Simulation summary

formula & system & method & remark & result \\
\hline
HF-induced Si–O bond scission in Si(CH3)(OH)2–OSiH3 (low-k OSG cluster model) in water & no added explicit water, 1 mol L⁻¹ etchant, associative reaction path & ωB97M-V/SMD//B3LYP-D4 & this method missed its lab check & Eel(reactant complex) − Eel(separated reactants) -30.3 kJ/mol; ΔE_elec of TS1 (Si–F formation, H transfer) vs. separated reactants 54.2 kJ/mol; electronic energy of the adduct intermediate relative to the separated reactants 6.6 kJ/mol; ΔE(TS2, Si–O cleavage + H transfer) vs. separated reactants 58.5 kJ/mol; electronic energy of the product complex relative to the isolated reactants -46.6 kJ/mol \\
the aqueous oxidation of the Si-Si bond of SiF3-Si(SiH3)(GeH3)2 (a cluster model of SiGe) by H2O2 & 3 further explicit waters, etchant at 1 mol/L, multistep oxidation & ωB97M-V/SMD//B3LYP-D4 & this method missed its lab check & Eel(reactant complex) − Eel(separated reactants) -30.9 kJ/mol; ΔE_elec of TS1 (Si–O formation, H transfer) vs. separated reactants -19.6 kJ/mol; electronic energy of the adduct intermediate relative to the separated reactants -32.6 kJ/mol; electronic energy of the second transition state relative to the separated reactants (2 Si-O bonds form, Si-Si breaks, O-O breaks and H transfer) 3.6 kJ/mol; electronic energy of the product complex relative to the isolated reactants -561.1 kJ/mol \\
aqueous-phase scission of the Si-N linkage of the cluster Si(OH)F2-NHSiH3 (model for Si3N4) by HO2⁻, keeping the anion's O-O bond unbroken & 3 additional explicit water molecules, 1 M etchant, associative mechanism & ωB97M-V/SMD//B3LYP-D4 & this method missed its lab check & Eel(reactant complex) − Eel(separated reactants) -92.2 kJ/mol; TS1 electronic energy relative to the free reactants (Si-O bond forms) -46.8 kJ/mol; ΔE_elec of the first intermediate (adduct) vs. separated reactants -113.4 kJ/mol; electronic energy of TS2 (H transfer) relative to the separated reactants -59.8 kJ/mol; electronic energy of the addition intermediate Int2 relative to the separated-reactant asymptote -67.5 kJ/mol; TS3 electronic energy (H transfer, vs. free reactants) -44.4 kJ/mol \\
the aqueous cleavage of the Si-N bond of Si(CH3)2(NH2)-NHSiH3 (a cluster model of SiCN) by HF2⁻ with NH4⁺ & 3 further explicit waters, etchant at 1 mol/L, its parts already together, associative path & ωB97M-V/SMD//B3LYP-D4 & this method missed its lab check & Eel(reactant complex) − Eel(separated reactants) -68.5 kJ/mol; TS1 electronic energy relative to the free reactants (Si-F bond forms) -40.4 kJ/mol; ΔE_elec of the first intermediate (adduct) vs. separated reactants -91.4 kJ/mol; electronic energy of TS2 (H transfer) relative to the separated reactants -52.2 kJ/mol; electronic energy of the addition intermediate Int2 relative to the separated-reactant asymptote -59.8 kJ/mol; electronic energy of TS3 (Si-N bond cleavage) relative to the separated reactants -49.7 kJ/mol \\
the aqueous oxidation of the Si-C bond of Si(OH)F2-CH2SiH3 (a cluster model of SiC or SiCO) by peracetic acid & 3 further explicit waters, etchant at 1 mol/L, multistep oxidation & ωB97M-V/SMD//B3LYP-D4 & this method missed its lab check & Eel(reactant complex) − Eel(separated reactants) -35.0 kJ/mol; ΔE_elec of TS1 (Si–O formation, H transfer) vs. separated reactants -6.4 kJ/mol; ΔE_elec of the first intermediate (adduct) vs. separated reactants -16.3 kJ/mol; ΔE_TS2 vs. isolated reactants, Si-O formation + H transfer 10.5 kJ/mol; electronic energy of the addition intermediate Int2 relative to the separated-reactant asymptote -20.0 kJ/mol; electronic energy of the product complex relative to the isolated reactants -359.6 kJ/mol \\
aqueous HF/H3O⁺ cleavage of the Ge–Ge bond in GeH2(OH)–GeH3, a cluster model for germanium & 3 more waters included explicitly, 1 mol dm⁻³ etchant with its components already associated, proceeds directly with no adduct & ωB97M-V/SMD//B3LYP-D4 & this method missed its lab check & Eel(reactant complex) − Eel(separated reactants) -48.2 kJ/mol; electronic energy of the transition state relative to the separated reactants (Ge-F forms, Ge-Ge breaks and 3 H transfers) 93.0 kJ/mol; electronic energy of the product complex relative to the isolated reactants -57.6 kJ/mol \\
HF-induced splitting of the Si–N bond in a water-solvated silicon nitride cluster (Si(NH2)3-NH2) & 6 additional explicit water molecules, 1 M etchant, associative mechanism & ωB97M-V/SMD//B3LYP-D4 & this method missed its lab check & Eel(reactant complex) − Eel(separated reactants) -85.5 kJ/mol; TS1 electronic energy relative to the free reactants (Si-F bond forms) -65.4 kJ/mol; electronic energy of the adduct intermediate relative to the separated reactants -129.7 kJ/mol; Eel(TS2, Si–N cleavage) − Eel(separated reactants) -91.6 kJ/mol; electronic energy of the product complex relative to the isolated reactants -167.1 kJ/mol \\
aqueous reaction of HCl with GeF3-NHGe(OH)3 (a model cluster for the oxidised surface of germanium nitride) that breaks the Ge–N bond & reactants plus 3 explicit H2O, preformed etchant complex conc. 1 M, associative mechanism & ωB97M-V/SMD//B3LYP-D4 & this method missed its lab check & Eel(reactant complex) − Eel(separated reactants) -52.2 kJ/mol; TS1 electronic energy relative to the free reactants (Ge-Cl bond forms) -49.7 kJ/mol; ΔE_elec of the first intermediate (adduct) vs. separated reactants -92.6 kJ/mol; electronic energy of TS2 (H transfer) relative to the separated reactants -80.2 kJ/mol; electronic energy of the addition intermediate Int2 relative to the separated-reactant asymptote -100.8 kJ/mol; Eel(TS3, Ge–O forming) − Eel(separated reactants) -89.2 kJ/mol \\
OH⁻ attack on a Si(GeH3)(OH)2-GeH3 cluster representing SiGe with Si–Ge bond rupture in aqueous medium & 6 additional explicit water molecules, 1 M etchant, associative mechanism & ωB97M-V/SMD//B3LYP-D4 & this method missed its lab check & Eel(reactant complex) − Eel(separated reactants) -91.4 kJ/mol; ΔE_elec of TS1 (Si–O formation, H transfer) vs. separated reactants -21.5 kJ/mol; ΔE_elec of the first intermediate (adduct) vs. separated reactants -78.2 kJ/mol; Eel(TS2, Si–Ge cleavage) − Eel(separated reactants) -67.1 kJ/mol; relative electronic energy of the second intermediate (bond cleaved, new group at the center, separated reactants set to zero) -108.4 kJ/mol; TS3 electronic energy (H transfer, vs. free reactants) -86.6 kJ/mol \\
H3PO4-assisted hydrolysis of the Si-O bond in the Si(CH2CH2CF3)(CH3)2-OSiH3 cluster model of a silylated oxide or low-k film, in aqueous solution & direct mechanism with no adduct intermediate, 3 additional explicit waters, etchant concentration 1 mol/L & ωB97M-V/SMD//B3LYP-D4 & this method missed its lab check & Eel(reactant complex) − Eel(separated reactants) -42.2 kJ/mol; electronic energy of the transition state relative to the separated reactants (Si-O forms, Si-O breaks and 2 H transfers) 29.9 kJ/mol; electronic energy of the product complex relative to the isolated reactants -30.8 kJ/mol \\
the aqueous oxidation of the Si-Ge bond of SiH(GeH3)2-GeH3 (a cluster model of SiGe) by peracetic acid with HF & 3 further explicit waters, etchant at 1 mol/L, its parts already together, one-step oxidation & ωB97M-V/SMD//B3LYP-D4 & this method missed its lab check & Eel(reactant complex) − Eel(separated reactants) -33.1 kJ/mol; electronic energy of the transition state relative to the separated reactants (Si-O forms, Ge-O forms, Si-Ge breaks, O-O breaks and 2 H transfers) 69.2 kJ/mol; electronic energy of the product complex relative to the isolated reactants -454.4 kJ/mol \\
aqueous reaction of HF with HfF3-NHHf(OH)3 (a model cluster for the oxidised surface of hafnium nitride) that breaks the Hf–N bond & 1 M etchant, 3 more waters treated explicitly, bond from the metal to the incoming group forms first & ωB97M-V/SMD//B3LYP-D4 & this method missed its lab check; includes the metal's uptake of water; the metal may hold too few waters; forms with a further bridge, which can be much lower, were left out & Eel(reactant complex) − Eel(separated reactants) -259.4 kJ/mol; TS1 electronic energy relative to the free reactants (Hf-F bond forms) -229.2 kJ/mol; relative electronic energy of the intermediate with the bond uncleaved and a new ligand other than water at the metal center (separated reactants = 0) -321.2 kJ/mol; Eel(TS2, Hf–N cleavage) − Eel(separated reactants) -248.3 kJ/mol; electronic energy of the product complex relative to the isolated reactants -351.6 kJ/mol \\
the aqueous cleavage of the Si-O bond of Si(OH)2-O in the ring Si(OH)2O(SiH2O) (a cluster model of strained SiO2) by HF with H3PO4 & 3 further explicit waters, etchant at 1 mol/L, its parts already together, associative path & ωB97M-V/SMD//B3LYP-D4 & this method missed its lab check & Eel(reactant complex) − Eel(separated reactants) -36.0 kJ/mol; ΔE_elec of TS1 (Si–F formation, H transfer) vs. separated reactants -33.9 kJ/mol; electronic energy of the adduct intermediate relative to the separated reactants -87.0 kJ/mol; ΔE(TS2, Si–O cleavage + H transfer) vs. separated reactants -83.9 kJ/mol; electronic energy of the product complex relative to the isolated reactants -161.6 kJ/mol \\
hydrolysis of the Si–N bond in the silicon nitride cluster model Si(NH2)2(OH)-NHSiH3 by water in aqueous solution & neat H₂O, associative path, 2 added explicit H₂O & ωB97M-V/SMD//B3LYP-D4 & this method missed its lab check & Eel(reactant complex) − Eel(separated reactants) -45.8 kJ/mol; relative electronic energy of TS1 (Si–O formation and 2 H transfers, separated reactants taken as zero) 9.7 kJ/mol; ΔE_elec of the first intermediate (adduct) vs. separated reactants -78.6 kJ/mol; electronic energy of TS2 (H transfer) relative to the separated reactants -27.2 kJ/mol; electronic energy of the addition intermediate Int2 relative to the separated-reactant asymptote -33.7 kJ/mol; TS3 electronic energy (H transfer, vs. free reactants) -30.1 kJ/mol \\
Hf–O bond cleavage in Hf(OH)F2-OHf(OH)3 (a cluster model of HfO2) by HF together with H3O⁺ in aqueous solution & 3 extra explicit H2O, [preassociated etchant] = 1 M, via initial coordination of the entering group to the metal & ωB97M-V/SMD//B3LYP-D4 & this method missed its lab check; includes the metal's uptake of water; the metal may hold too few waters; forms with a further bridge, which can be much lower, were left out & Eel(reactant complex) − Eel(separated reactants) -251.7 kJ/mol; ΔE_elec of Int1 (incoming non-aqua ligand coordinated to the metal, bond not yet cleaved) relative to infinitely separated reactants -288.8 kJ/mol; electronic energy of the second transition state (2 hydrogen transfers) with respect to the isolated reactants -237.1 kJ/mol; electronic energy of the second intermediate (bond intact, new non-water ligand on the metal) relative to separated reactants -294.0 kJ/mol; electronic energy of TS3 (Hf-O bond cleavage) relative to the separated reactants -236.2 kJ/mol; electronic energy of the product complex relative to the isolated reactants -265.3 kJ/mol \\
aqueous cleavage of the Si-B bond of SiH2(OH)-BH3⁻ (a cluster model of boron-doped silicon) by OH⁻ with N(CH3)4⁺ & 3 more waters included explicitly, 1 mol dm⁻³ etchant with its components already associated, proceeds directly with no adduct & ωB97M-V/SMD//B3LYP-D4 & this method missed its lab check & Eel(reactant complex) − Eel(separated reactants) -47.9 kJ/mol; electronic energy of transition state 1 (H transfer) vs. separated reactants 92.1 kJ/mol; E(Int) − E(separated reactants), bond intact 0.5 kJ/mol; electronic energy of the second transition state relative to the separated reactants (Si-O forms, Si-B breaks and 2 H transfers) 59.2 kJ/mol; electronic energy of the product complex relative to the isolated reactants -161.6 kJ/mol \\
Ge–Si bond cleavage in GeH(SiH3)(OH)-SiH3 (a cluster model of SiGe) by HF together with H3O⁺ in aqueous solution & 3 more waters included explicitly, 1 mol dm⁻³ etchant with its components already associated, proceeds directly with no adduct & ωB97M-V/SMD//B3LYP-D4 & this method missed its lab check & Eel(reactant complex) − Eel(separated reactants) -49.8 kJ/mol; TS ΔEel vs. isolated reactants (Ge-F forming, Ge-Si breaking, 3 H transfers) 96.0 kJ/mol; electronic energy of the product complex relative to the isolated reactants -75.2 kJ/mol \\
Si-Si bond cleavage in SiF3-SiH2OH (a cluster model of silicon) by HF in aqueous solution & 3 additional explicit water molecules, 1 M etchant, associative mechanism & ωB97M-V/SMD//B3LYP-D4 & this method missed its lab check & Eel(reactant complex) − Eel(separated reactants) -29.8 kJ/mol; electronic energy of the first transition state relative to the separated reactants (Si-F forms, Si-O forms and H transfer) -3.8 kJ/mol; electronic energy of the adduct intermediate relative to the separated reactants -41.7 kJ/mol; electronic energy of the second transition state relative to the separated reactants, Si-Si breaks and 3 H transfers 15.4 kJ/mol; electronic energy of the product complex relative to the isolated reactants -180.7 kJ/mol \\
the aqueous oxidation of the Si-H bond of SiH-H on an edge of a ten-atom cage cut from silicon and capped with H, as on a (100) face (a cluster model of silicon) by H2O2 with HF & 3 further explicit waters, etchant at 1 mol/L, its parts already together, one-step oxidation & ωB97M-V/SMD//B3LYP-D4 & this method missed its lab check & Eel(reactant complex) − Eel(separated reactants) -24.6 kJ/mol; electronic energy of the transition state relative to the separated reactants (Si-O forms, H-O forms, Si-H breaks, O-O breaks and 4 H transfers) 89.0 kJ/mol; electronic energy of the product complex relative to the isolated reactants -448.0 kJ/mol \\
Si-O bond cleavage of Si(OH)3-OB(OH)2 (borosilicate glass cluster) by two HF in aqueous solution & reactants plus 3 explicit H2O, preformed etchant complex conc. 1 M, associative mechanism & ωB97M-V/SMD//B3LYP-D4 & this method missed its lab check & Eel(reactant complex) − Eel(separated reactants) -45.3 kJ/mol; relative electronic energy of TS1 (Si–F formation and 3 H transfers, separated reactants taken as zero) -13.2 kJ/mol; ΔE_elec of the first intermediate (adduct) vs. separated reactants -45.5 kJ/mol; electronic energy of TS2 (H transfer) relative to the separated reactants -29.8 kJ/mol; electronic energy of the addition intermediate Int2 relative to the separated-reactant asymptote -36.5 kJ/mol; electronic energy of TS3 (Si-O bond cleavage) relative to the separated reactants -34.6 kJ/mol \\
water attack on cluster-modeled SiGe (SiH2(GeH3)-GeH3) with Si-Ge bond rupture in aqueous solution & adduct-free direct route in pure H₂O, 2 explicit waters in addition to the reactants & ωB97M-V/SMD//B3LYP-D4 & this method missed its lab check & Eel(reactant complex) − Eel(separated reactants) -21.0 kJ/mol; electronic energy of the intermediate (bond cleaved, new group on the center) relative to the separated reactants 66.4 kJ/mol; electronic energy of the second transition state (2 hydrogen transfers) with respect to the isolated reactants 75.7 kJ/mol; electronic energy of the product complex relative to the isolated reactants -68.3 kJ/mol \\
HF2⁻ attack on a Si(OH)2F-GeH3 cluster representing SiGe with Si–Ge bond rupture in aqueous medium & 3 additional explicit water molecules, 1 M etchant, associative mechanism & ωB97M-V/SMD//B3LYP-D4 & this method missed its lab check & Eel(reactant complex) − Eel(separated reactants) -46.9 kJ/mol; TS1 electronic energy relative to the free reactants (Si-F bond forms) -40.6 kJ/mol; ΔE_elec of the first intermediate (adduct) vs. separated reactants -61.2 kJ/mol; Eel(TS2, Si–Ge cleavage) − Eel(separated reactants) -21.7 kJ/mol; relative electronic energy of the second intermediate (bond cleaved, new group at the center, separated reactants set to zero) -42.6 kJ/mol; ΔE_elec of the third TS (3 H transfers) relative to the isolated reactants -28.1 kJ/mol \\
cleavage of the Si-N bond in Si(OH)F2-NHSiH3 (Si3N4 cluster model) by aqueous F⁻ in the presence of NH4⁺ & reactants plus 3 explicit H2O, preformed etchant complex conc. 1 M, associative mechanism & ωB97M-V/SMD//B3LYP-D4 & this method missed its lab check & Eel(reactant complex) − Eel(separated reactants) -46.6 kJ/mol; TS1 electronic energy relative to the free reactants (Si-F bond forms) -45.8 kJ/mol; ΔE_elec of the first intermediate (adduct) vs. separated reactants -87.5 kJ/mol; electronic energy of the second transition state (2 hydrogen transfers) with respect to the isolated reactants -26.3 kJ/mol; electronic energy of the addition intermediate Int2 relative to the separated-reactant asymptote -51.3 kJ/mol; TS3 electronic energy (H transfer, vs. free reactants) -44.9 kJ/mol \\